Simulation summary

We ran r2SCAN+rVV10 on ZnSnAsP (Cc) and found that its density is 5.10 g/cm³, its energy above competing phases is 2 meV/atom and its cohesive energy is 3.19 eV/atom. When monoclinic TlDy6S4 (C2/m, monoclinic) is calculated with r2SCAN, the density is 8.26 g/cm³, the energy above competing phases is 92 meV/atom and the states at Fermi level is 0.35 per eV per atom. When orthorhombic CrOBr (Pmmn, orthorhombic) is calculated with r2SCAN+U+rVV10, the density is 4.71 g/cm³ and the energy above competing phases is 59 meV/atom. When monoclinic Ba15YbO4F24 (Cm, monoclinic) is calculated with PBE0, the density is 4.91 g/cm³ and the energy above competing phases is 46 meV/atom. We ran HSEsol on Sc16InGe7Se32 (P-43m) and found that its density is 4.58 g/cm³ and its energy above competing phases is 97 meV/atom. When monoclinic Gd3ONSe2 (C2/m, monoclinic) is calculated with r2SCAN, the density is 7.30 g/cm³, the energy above competing phases is 1 meV/atom and the cohesive energy is 6.04 eV/atom. When Nd3Si6N11 (P4bm) is calculated with r2SCAN, the density is 5.08 g/cm³ and the energy above competing phases is -48 meV/atom. When tetragonal LaRuSi3 (I4mm, tetragonal) is calculated with r2SCAN, the density is 5.95 g/cm³, the energy above competing phases is 5 meV/atom, the cohesive energy is 5.57 eV/atom and the states at Fermi level is 0.37 per eV per atom. When NaTi2Cl6 (P-31m) is calculated with r2SCAN, the density is 2.59 g/cm³, the energy above competing phases is -30 meV/atom and the cohesive energy is 3.96 eV/atom. When monoclinic LiGe2VO6 (P21/c, monoclinic) is calculated with r2SCAN+U, the density is 4.49 g/cm³ and the energy above competing phases is -8 meV/atom. When TiBe16Ge15As32 (P-4) is calculated with r2SCANh, the density is 4.84 g/cm³ and the energy above competing phases is 19 meV/atom. We ran r2SCAN+U on triclinic Nb4VO12 (P1, triclinic) and found that its density is 4.75 g/cm³ and its energy above competing phases is 49 meV/atom. When tetragonal In8Se (I4/mmm, tetragonal) is calculated with r2SCAN+rVV10, the density is 7.14 g/cm³, the energy above competing phases is 91 meV/atom, the cohesive energy is 2.71 eV/atom and the states at Fermi level is 0.43 per eV per atom. When hexagonal GdCuSi (P63/mmc, hexagonal) is calculated with r2SCAN, the density is 7.23 g/cm³, the energy above competing phases is -56 meV/atom, the cohesive energy is 4.88 eV/atom and the states at Fermi level is 0.41 per eV per atom. When tetragonal Mg2HgZnS4 (I-42m, tetragonal) is calculated with r2SCAN, the density is 4.07 g/cm³, the energy above competing phases is 29 meV/atom and the cohesive energy is 3.26 eV/atom. We ran r2SCAN+rVV10 on monoclinic GeSiS4 (P21/c, monoclinic) and found that its density is 2.62 g/cm³, its energy above competing phases is 11 meV/atom and its cohesive energy is 4.10 eV/atom.